DFT results

When Ta3Ti2WRu6 in Imm2, orthorhombic is calculated with DFT-HSE06, the computed band gap is 0.00 eV. When a freestanding sheet of ReOF2 in C2/m, monoclinic (2 monolayers) is calculated with DFT-HSE06, the computed band gap is 0.00 eV. When the Ga_V defect in CaPd3V4O12 in Im-3, cubic (site fraction 1/8) is calculated with SCAN+rVV10, the density of states within about 0.4 eV of the Fermi level is 0.407 states/eV per atom, the spin polarisation near the Fermi level is 65.46 %, the net spin moment of the cell is 6 μB and the largest spin moment on one atom is 1.027 μB. When Cr-site vanadium in ScCrO4 in I41/amd, tetragonal (site fraction 1/6) is calculated with DFT-r2SCAN, the density of states within about 0.4 eV of the Fermi level is 0.266 states/eV per atom, the spin polarisation near the Fermi level is 99.65 %, the net spin moment of the cell is 5 μB and the largest spin moment on one atom is 0.870 μB.